DFT results

We ran transition-state theory on rev-vdW-DF2//r2SCAN+rVV10 on the reaction O-H* + Hf(MeCp)2Me(OMe) → O-Hf(MeCp)2(OMe)* + CH4 (Hf(MeCp)2Me(OMe) = methoxo(methyl)bis(methylcyclopentadienyl)hafnium) at a full inhibitor layer of (dimethylamino)trimethylsilane (bound by SiMe3(NMe2) + H* → SiC3H9* + C2H7N; 2.5 per nm²) on amorphous HfO2 with 6.7 OH per nm² (1.19 nm² cell, gas at 10 Pa) (remark: not checked against measurements; a spectator ligand has slipped on or left its metal; a surface atom is drawn up, over an unknown barrier; one patch of a glass that a learned potential made; with estimated vibrations) and found that its log10 of the net rate per site in s⁻¹ at 150 °C, ignoring competing reactions is -27.9, its log10 of the net rate per site in s⁻¹ at 250 °C, ignoring competing reactions is -23.5 and its log10 of the net rate per site in s⁻¹ at 350 °C, ignoring competing reactions is -20.5.
We ran PBEsol on r2SCAN+rVV10 geometries on perovskite SrTiO3 with 1 Na for Sr and 1 F for O in 4 formula units (lowest arrangement found, stress-free, space group Cm, pseudocubic axes a ≤ b ≤ c) (remark: not checked against measurements) and found that its mean Born effective charge Z*aa of F is -1.15 e, its mean Born effective charge Z*bb of F is -2.53 e and its ⟨Z*cc⟩ of F is -1.20 e.
When an O atom (bonded to 1 H at 0.97 Å, 1 Ti at 2.20 Å and 2 Hf at 2.33 to 2.35 Å; bonded to the added H; 2.1 Å into the amorphous HfO2 from the electrode's outer plane) at H on O's site (2.6 Å into the amorphous HfO2 from the electrode's outer plane) in a stack of sandwich of non-crystalline HfO2 between TiN(001) slabs (oxygen content raised by 5.2 atoms per nm²) is calculated with PBEsol ΔSCF on r2SCAN geometries (remark: atoms' shifts narrowly missed their lab check; one small model of the interface; the stack has a lower, rebuilt form; atoms move off their sites), the O 1s CLS vs. the same atom with the defect absent is 2.00 eV, the O 1s binding-energy shift excluding final-state screening, vs. the same atom with no defect is 0.94 eV and the final-state (screening) contribution to the O 1s binding energy shift relative to the same atom in the defect-free structure is 1.06 eV.
We ran B2GP-PLYP-D3(BJ)//ωB97X-D3(BJ) on dissociative electron capture by gaseous MoOCl(OH) to form the MoOCl⁻ anion and neutral OH (remark: not checked against measurements; a ground state's spin is unsure) and found that its 0 K thermochemical threshold energy is 3.15 eV.
When the gas-phase reaction HCl + Si(OCH3)(OSiH3)3 → Si(OH)(OSiH3)3 + CH3Cl (second reactant: a molecular model of a methoxy group; surface modeled: silica) is calculated with PW6B95-D3(BJ)//ωB97X-D3(BJ) (remark: not checked against measurements), the ΔH of reaction at 298 K is -22.6 kJ mol⁻¹.
When Ag adatom on a free-standing 1H-WSe2 monolayer with two neighbouring V_Se2 column vacancies, top and bottom Se missing in each is calculated with RPBE on r2SCAN+rVV10 geometries (remark: not checked against measurements), the penetration barrier through the sheet from the landing site is 2.47 eV.
We ran ωB97M-V/SMD//B3LYP-D4 with no outer waters on the aqueous conversion of [Co(C4H3O6)(H2O)3]⁻ (octahedral, quartet, ligand bound by 1 alcohol O, 1 alcohol OH and 1 carboxyl O, protonated at coordinated alcohol O) to [Co(C4H3O6)(H2O)4]⁻ (octahedral, quartet, ligand bound by 1 alcohol O and 1 alcohol OH, protonated at coordinated alcohol O) (balanced by liquid water; ligand, in any protonation state: L-tartrate) (remark: not checked against measurements) and found that its change in standard Gibbs free energy at 25 °C is 17.7 kJ mol⁻¹.
When a C atom (bonded to H, O and C, and to Mo of the surface) of intact adsorbed benzaldehyde on clean (110) surface of molybdenum (surface coverage 0.89 nm⁻²) is calculated with r2SCAN ΔSCF on r2SCAN+rVV10 geometries (remark: its lab check passed, but had no case like this), the binding energy of the C 1s photoemission line (zero at the Fermi level, calibrated using one measured line) is 285.72 eV.